Computed values

[r²SCAN+rVV10] chlorinated rutile TiO2(110) surface with 2.6 terminal and 2.6 bridging Cl atoms per nm², etch step *TiCl2 + HF(g) → *TiCl2-F + H (on 1 O), where F is shared with Ti (HF splitting its H-F bond), before the step, one Ti at the site has bonded neighbors O at 1.83, 1.84, 1.96, 2.01 Å and Cl at 2.47, 2.50 Å, simulation cell area 1.15 nm² (remark: includes the strain of a crowded layer; sensitive to the slab's thickness; the saddle covers only a later part of the step): Bader charge of the reacting Ti atom in the activated complex = 2.27 e, Bader charge of the reacting O atom in the activated complex = -1.27 e, Bader charge of the reacting F atom in the activated complex = -0.77 e, Bader charge of the reacting H atom in the activated complex = 0.74 e